DFT results

With hybrid DFT (HSE06), we obtain for V_O defect in the interface region of a-Al2O3 on a-InGaZnO4 (5.1 Å from interface 1 in a-Al2O3, coordinated by 4 Al) (remark: one site in one model; one charge is only metastable; this method missed its lab check; includes rebonding) an E − EV of amorphous InGaZnO4 for the vertical 0 → +1 transition of 1.58 eV, a Franck-Condon relaxation energy in charge state +1 after the vertical transition from 0 of 1.74 eV and a ΔQ (+1/0) of 4.1 amu^½ Å.
Calculations on near-interfacial V_O in model 2 of an amorphous SiO2/InGaZnO4 bilayer, both layers amorphous (site in the amorphous InGaZnO4 film, 0.5 Å off interface 1, bonds to 1 indium, 1 silicon and 1 zinc) with hybrid DFT (HSE06) (remark: one site in one model; one charge is only metastable; the glass itself may hold the carrier; includes a wider rearrangement of the stack; not converged with the cell's size; a lower structure may be missing; this method missed its lab check; includes rebonding) yield an E − EV of amorphous InGaZnO4 for the vertical +1 → +2 transition of 1.21 eV, a Franck-Condon relaxation energy in charge state +2 after the vertical transition from +1 of 1.87 eV and a ΔQ (+2/+1) of 8.1 amu^½ Å.